Computed values

formula & space group & method & remark & ΔH_mix relative to Pd4Au4Bi (I4/mmm) and Pd4Cd4Bi (I4/mmm) [meV/atom] \\
\hline
Pd8Cd5Au3Bi2 & Cm, #8 & HSE & doubtful: it includes the strain energy of another functional's geometry & -41.97 \\
Pd8CdAu7Bi2 & Cm & HISS & doubtful: it includes the strain energy of another functional's geometry & -18.26 \\